Simulation summary

Within r2SCAN+rVV10, polar orthorhombic (Pca21) Hf0.5Zr0.5O2 with Ce on 6.25% of the cation sites (stress-free, one quasi-random Hf15Zr15Ce2O64 cell, uniform polarization reversal with the polar and spacer layers swapping roles) (remark: not checked against measurements; another path to the same state is lower) is found to have a polarization switching barrier of 90.9 meV per formula unit.